Compound	System	Functional	Remark	Standard Gibbs energy change at 25 °C [kJ/mol]
the aqueous conversion of [Sc(C2O4)(OH)(H2O)4] (pentagonal bipyramidal, singlet, ligand bound by 2 carboxyl O) to [Sc(C2O4)(OH)(H2O)3] (octahedral, singlet, ligand bound by 2 carboxyl O)	balanced by liquid water; ligand, in any protonation state: oxalate	ωB97M-V/SMD//B3LYP-D4 with 12 explicit outer waters and a learned potential's vibrations	not checked against measurements; unsure by about 10 kJ/mol	4.0
aqueous conversion of [WO3(C3H4O3)]²⁻ (distorted trigonal bipyramidal, singlet, ligand bound by 1 alcohol O and 1 carboxyl O) to [WO2(C3H4O3)(OH)2]²⁻ (octahedral, singlet, ligand bound by 1 alcohol O and 1 carboxyl O)	balanced by liquid water; ligand, in any protonation state: L-lactate	r2SCAN-D4/SMD//B3LYP-D4 with no outer waters	not checked against measurements	13.0
aqueous conversion of [Sr(C5H7O2)(OH)(H2O)5] (distorted dodecahedral, singlet, ligand bound by 2 carbonyl O) to [Sr(C5H7O2)(OH)(H2O)4] (capped trigonal prismatic, singlet, ligand bound by 2 carbonyl O)	balanced by liquid water; ligand, in any protonation state: acetylacetonate	LC-ωPBE-D3(BJ)/SMD//B3LYP-D4 with no outer waters	not checked against measurements	-5.0
aqueous conversion of [Fe(C6H19N4)(OH)(H2O)2]³⁺ (distorted octahedral, sextet, ligand bound by 3 amine N, protonated at amine N) to [Fe(C6H20N4)(OH)2(H2O)]³⁺ (square pyramidal, sextet, ligand bound by 2 amine N, protonated at amine N ×2)	balanced by liquid water; ligand, in any protonation state: triethylenetetramine	ωB97M-V/SMD//B3LYP-D4 with no outer waters	not checked against measurements	22.2
aqueous conversion of [Sn(NH3)(H2O)4]²⁺ (roughly square pyramidal, singlet) to [Sn(NH3)(H2O)3]²⁺ (seesaw, singlet)	equation balanced using liquid H2O	ωB97M-V/SMD//B3LYP-D4 with no outer waters	not checked against measurements	-2.7
the aqueous conversion of [Ti(NH3)(OH)4(H2O)] (distorted octahedral, singlet) to [Ti(NH3)(OH)4] (trigonal bipyramidal, singlet)	balanced by liquid water	LC-ωPBE-D3(BJ)/SMD//B3LYP-D4 with no outer waters	not checked against measurements	-16.5
aqueous conversion of [Sc(C5H7O2)(OH)(H2O)3]⁺ (octahedral, singlet, ligand bound by 2 carbonyl O) to [Sc(C5H7O2)(OH)(H2O)4]⁺ (pentagonal bipyramidal, singlet, ligand bound by 2 carbonyl O)	balanced by liquid water; ligand, in any protonation state: acetylacetonate	PBE0-D3(BJ)/SMD//B3LYP-D4 with no outer waters	not checked against measurements	18.4
aqueous conversion of [Zn(C2H2N3)(C2H3N3)(H2O)4]⁺ (octahedral, singlet, ligand bound by 2 ring N, protonated at ring N) to [Zn(C2H2N3)(C2H3N3)(H2O)3]⁺ (trigonal bipyramidal, singlet, ligand bound by 2 ring N, protonated at ring N)	balanced by liquid water; ligand, in any protonation state: 1,2,4-triazole	PBE0-D3(BJ)/SMD//B3LYP-D4 with no outer waters	not checked against measurements	-7.6
aqueous conversion of [Hg(C2H3O2)2(H2O)2] (distorted seesaw, singlet, ligand bound by 2 carboxyl O) to [Hg(C2H3O2)2] (linear, singlet, ligand bound by 2 carboxyl O)	balanced by liquid water; ligand, in any protonation state: acetate	PBE0-D3(BJ)/SMD//B3LYP-D4 with no outer waters	not checked against measurements	-14.0
aqueous conversion of [Y(C2H4NO2)2(H2O)4]⁺ (dodecahedral, singlet, ligand bound by 2 amine N and 2 carboxyl O) to [Y(C2H4NO2)2(H2O)5]⁺ (capped square antiprismatic, singlet, ligand bound by 2 amine N and 2 carboxyl O)	balanced by liquid water; ligand, in any protonation state: glycinate	LC-ωPBE-D3(BJ)/SMD//B3LYP-D4 with no outer waters	not checked against measurements	25.5
aqueous conversion of [Cu(CN)2(H2O)]⁻ (T-shaped, singlet, ligand bound by 2 C) to [Cu(CN)2(H2O)2]⁻ (seesaw, singlet, ligand bound by 2 C)	balanced by liquid water; ligand, in any protonation state: cyanide	PBE0-D3(BJ)/SMD//B3LYP-D4 with no outer waters	not checked against measurements	13.6
aqueous conversion of [Ag(C2O4)(OH)]²⁻ (linear, singlet, ligand bound by 1 carboxyl O) to [Ag(C2O4)(OH)]²⁻ (T-shaped, singlet, ligand bound by 2 carboxyl O)	ligand, in any protonation state: oxalate	PBE0-D3(BJ)/SMD//B3LYP-D4 with no outer waters	not checked against measurements	8.3
the aqueous conversion of [Pb(C2H7O7P2)(H2O)4]⁺ (pentagonal pyramidal, singlet, ligand bound by 2 phosphoryl O, protonated at alcohol O and phosphoryl O ×3) to [Pb(C2H7O7P2)(H2O)2]⁺ (seesaw, singlet, ligand bound by 2 phosphoryl O, protonated at alcohol O and phosphoryl O ×3)	balanced by liquid water; ligand, in any protonation state: 1-hydroxyethane-1,1-diphosphonate	ωB97M-V/SMD//B3LYP-D4 with 12 explicit outer waters and a learned potential's vibrations	not checked against measurements; unsure by about 10 kJ/mol	19.0
the aqueous conversion of [TiF2(OH)(H2O)3] (octahedral, doublet) to [TiF2(OH)(H2O)2] (trigonal bipyramidal, doublet)	balanced by liquid water	r2SCAN-D4/SMD//B3LYP-D4 with no outer waters	not checked against measurements	9.7
aqueous conversion of [Ni(HO2)(H2O)5]²⁺ (octahedral, quartet, ligand bound by 1 O, protonated at O) to [Ni(HO2)(H2O)5]²⁺ (octahedral, doublet, ligand bound by 1 O, protonated at O)	ligand, in any protonation state: peroxide	r2SCAN-D4/SMD//B3LYP-D4 with no outer waters	not checked against measurements; a ligand is largely a radical, so the oxidation state is only formal	11.8
the aqueous conversion of [Ni(H2O2)(O2)(H2O)4]⁺ (octahedral, quartet, ligand bound by 1 O and 1 OH, protonated at O and coordinated O) to [Ni(H2O2)(O2)(H2O)3]⁺ (square pyramidal, doublet, ligand bound by 1 O and 1 OH, protonated at O and coordinated O)	balanced by liquid water; ligand, in any protonation state: peroxide	PBE0-D3(BJ)/SMD//B3LYP-D4 with no outer waters	not checked against measurements; a ligand is largely a radical, so the oxidation state is only formal	49.2